PBEsol predicts that Heusler Ni2NbGa in Fm-3m has a calculated density of 9.01 g/cm³, an energy above the lowest-energy combination of other phases of 40 meV atom⁻¹ and a DOS at the Fermi level of 0.55 per eV per atom. HSEsol gives Zn15Sn16CSb32 in P-4 a calculated density of 5.76 g/cm³ and an energy above the lowest-energy combination of other phases of 72 meV atom⁻¹. r2SCAN predicts that Pt in Fm-3m has a calculated density of 21.18 g/cm³, an energy above the lowest-energy combination of other phases of 2 meV atom⁻¹ and an energy of cohesion of 5.68 eV/atom. In the lab, it shows a density of 21.45 g/cm³ (native platinum) and a cohesive energy of 5.84 eV per atom (fcc). rev-vdW-DF2 gives YCBr in C2/m a calculated density of 4.69 g/cm³, an energy above the lowest-energy combination of other phases of -9 meV atom⁻¹ and a DOS at the Fermi level of 0.27 per eV per atom. r2SCAN gives Zr7Ta8CrC16 in P-1 a calculated density of 10.23 g/cm³, an energy above the lowest-energy combination of other phases of 20 meV atom⁻¹, an energy of cohesion of 7.96 eV/atom and a DOS at the Fermi level of 0.25 per eV per atom. r2SCAN gives TbPO4 in P21/c a calculated density of 6.16 g/cm³ and an energy above the lowest-energy combination of other phases of 29 meV atom⁻¹. r2SCAN predicts that RhSnS in P21/c has a calculated density of 7.49 g/cm³, an energy above the lowest-energy combination of other phases of -5 meV atom⁻¹ and an energy of cohesion of 4.49 eV/atom. r2SCAN gives CuSF in P-1 a calculated density of 4.49 g/cm³, an energy above the lowest-energy combination of other phases of 49 meV atom⁻¹, an energy of cohesion of 3.52 eV/atom and a DOS at the Fermi level of 0.21 per eV per atom. r²SCAN+rVV10 gives Sr3Zr2O7 in Ccce a calculated density of 5.27 g/cm³, an energy above the lowest-energy combination of other phases of 18 meV atom⁻¹ and an energy of cohesion of 6.68 eV/atom. r²SCAN+rVV10 gives EuZnSn3 in I4mm a calculated density of 7.15 g/cm³, an energy of cohesion of 3.20 eV/atom and a DOS at the Fermi level of 0.396 per eV per atom. r2SCAN predicts that TbFe2B2 in I4/mmm (no spin) has a calculated density of 7.96 g/cm³ and a DOS at the Fermi level of 1.246 per eV per atom. r²SCAN+rVV10 predicts that SmBiOS2 in P4/nmm has a calculated density of 6.71 g/cm³ and an energy above the lowest-energy combination of other phases of 29 meV atom⁻¹. r2SCAN gives Ba2YPaO6 in Fm-3m a calculated density of 6.73 g/cm³, an energy above the lowest-energy combination of other phases of 33 meV atom⁻¹ and an energy of cohesion of 6.77 eV/atom. r2SCAN gives AgCd2AlSe4 in I-42m a calculated density of 5.26 g/cm³, an energy above the lowest-energy combination of other phases of -1 meV atom⁻¹ and an energy of cohesion of 3.10 eV/atom. r2SCAN gives eitelite Na2Mg(CO3)2 a calculated density of 2.77 g/cm³, an energy above the lowest-energy combination of other phases of -9 meV atom⁻¹ and an energy of cohesion of 5.32 eV/atom. Experimentally, it has a density of 2.74 g/cm³ (eitelite). r²SCAN+rVV10 gives Ti4NiAg in P4/mmm a calculated density of 6.34 g/cm³, an energy above the lowest-energy combination of other phases of -1 meV atom⁻¹, an energy of cohesion of 4.79 eV/atom and a DOS at the Fermi level of 0.66 per eV per atom. r2SCAN predicts that GdHg2 in P6/mmm has a calculated density of 12.82 g/cm³, an energy above the lowest-energy combination of other phases of -36 meV atom⁻¹, an energy of cohesion of 2.14 eV/atom and a DOS at the Fermi level of 0.52 per eV per atom. r²SCAN+rVV10 predicts that Cu2HgGeTe2Se2 in C2 has a calculated density of 6.64 g/cm³, an energy above the lowest-energy combination of other phases of 20 meV atom⁻¹ and an energy of cohesion of 3.13 eV/atom. r²SCAN+rVV10 gives Bi2InTe4 in R-3m a calculated density of 7.43 g/cm³, an energy above the lowest-energy combination of other phases of 35 meV atom⁻¹, an energy of cohesion of 2.82 eV/atom and a DOS at the Fermi level of 0.51 per eV per atom. r²SCAN+rVV10 gives ScNbRu2 in Fm-3m a calculated density of 8.95 g/cm³, an energy above the lowest-energy combination of other phases of -47 meV atom⁻¹, an energy of cohesion of 6.68 eV/atom and a DOS at the Fermi level of 0.13 per eV per atom. r2SCAN predicts that LuRh7 in Fm-3m has a calculated density of 12.75 g/cm³, an energy above the lowest-energy combination of other phases of -5 meV atom⁻¹, an energy of cohesion of 5.60 eV/atom and a DOS at the Fermi level of 0.90 per eV per atom. r2SCAN predicts that LaPt3As in P4/nmm has a calculated density of 13.72 g/cm³, an energy above the lowest-energy combination of other phases of 36 meV atom⁻¹, an energy of cohesion of 5.77 eV/atom and a DOS at the Fermi level of 0.36 per eV per atom. r2SCAN gives Gd8Al7MoO24 in P-1 a calculated density of 7.49 g/cm³, an energy above the lowest-energy combination of other phases of 34 meV atom⁻¹ and an energy of cohesion of 6.74 eV/atom. r²SCANh gives In7Ga24VN32 in P-43m a calculated density of 6.35 g/cm³ and an energy above the lowest-energy combination of other phases of 67 meV atom⁻¹. r2SCAN gives LiSc2O3 in C2/m a calculated density of 3.89 g/cm³, an energy above the lowest-energy combination of other phases of 56 meV atom⁻¹, an energy of cohesion of 6.21 eV/atom and a DOS at the Fermi level of 0.33 per eV per atom. r2SCAN predicts that orthorhombic SrZrO3 in Pnma has a calculated density of 5.42 g/cm³, an energy above the lowest-energy combination of other phases of -38 meV atom⁻¹ and an energy of cohesion of 6.79 eV/atom. Experiment gives it a density of 5.45 g/cm³. r2SCAN predicts that NaSn2P3 in Cmc21 has a calculated density of 3.61 g/cm³ and an energy of cohesion of 3.10 eV/atom. r2SCAN predicts that ullmannite-type PdSbS has a calculated density of 7.10 g/cm³, an energy above the lowest-energy combination of other phases of -46 meV atom⁻¹, an energy of cohesion of 3.65 eV/atom and a DOS at the Fermi level of 0.35 per eV per atom. r2SCAN gives Hf3ZrC2 in R-3m a calculated density of 10.88 g/cm³, an energy above the lowest-energy combination of other phases of 45 meV atom⁻¹, an energy of cohesion of 7.44 eV/atom and a DOS at the Fermi level of 0.56 per eV per atom. r2SCAN gives Ag2Te2O7 in Imma a calculated density of 6.84 g/cm³, an energy above the lowest-energy combination of other phases of -1 meV atom⁻¹, an energy of cohesion of 3.51 eV/atom and a DOS at the Fermi level of 0.09 per eV per atom. r²SCAN+rVV10 predicts that Cu2HgSiTe3S in Cm has a calculated density of 6.33 g/cm³, an energy above the lowest-energy combination of other phases of 46 meV atom⁻¹ and an energy of cohesion of 3.23 eV/atom. r2SCAN predicts that Pb2Cu4CdZnSe8 in P-42m has a calculated density of 6.22 g/cm³, an energy above the lowest-energy combination of other phases of 76 meV atom⁻¹, an energy of cohesion of 3.15 eV/atom and a DOS at the Fermi level of 0.25 per eV per atom.